Q: What does transition-state theory on HSE06-D3(BJ)//r2SCAN+rVV10 give for the reaction Ru(tmm)(CO)3 → Ru(tmm)(CO)2* + CO (Ru(tmm)(CO)3 = tricarbonyl(trimethylenemethane)ruthenium) at a full inhibitor layer of HCOOH (bound by HCOOH + NH2* → CHO2* + NH3; 4.3 per nm²) on amorphous Si3N4 with 4.3 NH2 and 4.3 NH per nm² (1.16 nm² cell, gas at 10 Pa) (remark: not checked against measurements; its edge-sharing tetrahedra may be unusually reactive; one patch of a glass that a learned potential made; the slab has a lower form; with estimated vibrations)?
A: The Arrhenius activation energy for desorption of the gaseous product at 250 °C is 0.24 eV and the log10 of the rate coefficient for desorption of the gaseous product in s⁻¹ at 250 °C is 12.0.

Task: estimate the RPBE//rev-vdW-DF2 result for the reaction Ni(Cp)* → Ni(cyclo[CCHCHCHCH])* + H* on Al/Ni-terminated NiAl(110) precovered with 1.8 Ni(Cp) per nm² (1.64 nm² cell).
Answer: energy barrier for the surface reaction from the adsorbed initial state 2.01 eV and reverse reaction barrier with respect to separately adsorbed products 0.84 eV

Task: estimate the HSE06 (partly with r2SCAN force constants) + T-matrix and Boltzmann transport result for a sulfur dopant on a phosphorus site in indium phosphide (InP) (charge state +1, free-carrier scattering neglected, defect concentration 1 × 10²⁰ cm⁻³) (remark: the same calculation in r2SCAN missed its lab check on dopants that give free carriers; the defect's scattering is probably a little low).
Answer: mean defect-induced phonon scattering rate at 0.5 THz 0.0027 ns⁻¹, mean defect-induced phonon scattering rate at 1 THz 0.091 ns⁻¹, mean defect-induced phonon scattering rate at 1.5 THz 2.0 ns⁻¹, mean defect-induced phonon scattering rate at 2 THz 12 ns⁻¹ and mean defect-induced phonon scattering rate at 3 THz 4.1 ns⁻¹

Q: What does transition-state theory on HSE06-D3(BJ)//r2SCAN+rVV10 give for the reaction O-H* + Hf(MeCp)2Me2 → O-Hf(MeCp)Me2* + MeCpH (Hf(MeCp)2Me2 = dimethylbis(methylcyclopentadienyl)hafnium) at a full inhibitor layer of butanethiol (bound by BuSH + OH* → C4H9S* + H2O; 3.3 per nm²), less one molecule per cell, on amorphous HfO2 with 6.7 OH per nm² (1.19 nm² cell, gas at 10 Pa) (remark: not checked against measurements; an unconfirmed saddle; one patch of a glass that a learned potential made; the separated products may be too high; with estimated vibrations)?
A: The log10 of the net rate per site in s⁻¹ at 150 °C, ignoring competing reactions is -7.1, the log10 of the net rate per site in s⁻¹ at 250 °C, ignoring competing reactions is -6.2 and the log10 of the net rate per site in s⁻¹ at 350 °C, ignoring competing reactions is -5.6.